Simulation summary

When the Al_Hf–N_O pair in o-hafnium oxide (Pca2₁, #29) (charge -1, spin 1/2, on the O site with 3 Hf at a mean 2.10 Å, about C1 symmetry, nucleus: O with 3 Hf at 2.04 to 2.14 Å, 2.88 Å from the atom with the most spin) is calculated with HSE06 (remark: the electron may be partly the host's own), the local p-channel spin population (PAW-sphere projection) is 0.015 electrons.
We ran HSE06 on the Sr_Al defect in 2H-aluminum nitride (charge 0, spin 1/2, about Cs symmetry, nucleus: N with 3 Al at 1.90 to 1.93 Å and 1 Sr at 2.28 Å, with the most spin) and found that its local p-channel spin population (PAW-sphere projection) is 0.499 electrons.
When the Ga_Mg–Vac_Mg pair in magnesium oxide (Fm3̄m, #225) (charge +2, spin 3/2, about C2v symmetry, nucleus: O with 5 Mg at 2.09 to 2.20 Å, 2.97 Å from the atom with the most spin, mean of 2 alike) is calculated with HSE06, the local p-channel spin population (PAW-sphere projection) is 0.444 electrons.
When the Ir_Al defect in alpha-alumina (charge +3, spin 3/2, about C3 symmetry, nucleus: O with 4 Al at 1.83 to 2.03 Å, 3.48 Å from the atom with the most spin, mean of 3 alike) is calculated with HSE06, the local p-channel spin population (PAW-sphere projection) is 0.015 electrons.
We ran HSE06 on the Al_Ga–Mg_Ga pair in wurtzite gallium nitride (charge 0, spin 1/2, about C1 symmetry, nucleus: N with 3 Ga at 1.90 to 1.91 Å and 1 Mg at 2.04 Å, 3.34 Å from the atom with the most spin) (remark: may not be the lowest state of this charge; not fully relaxed; the cell is far too small for this state) and found that its local p-channel spin population (PAW-sphere projection) is 0.023 electrons.
When the Li_Ga–N_O pair in monoclinic gallium oxide (charge +2, spin 1/2, on the Ga site with 4 O at a mean 1.84 Å and the O site with 3 Ga at a mean 1.87 Å, about C1 symmetry, nucleus: O with 4 Ga at 1.88 to 2.10 Å, 3.63 Å from the atom with the most spin) is calculated with HSE06, the local p-channel spin population (PAW-sphere projection) is 0.005 electrons.
We ran HSE06 on the Ga_Zr–Sc_Zr pair in baddeleyite (zirconia) (charge -1, spin 1/2, about C1 symmetry, nucleus: O with 1 Ga at 1.92 Å and 2 Zr at 2.03 to 2.15 Å, 2.73 Å from the atom with the most spin) (remark: this charge is never the stable one) and found that its local p-channel spin population (PAW-sphere projection) is 0.016 electrons.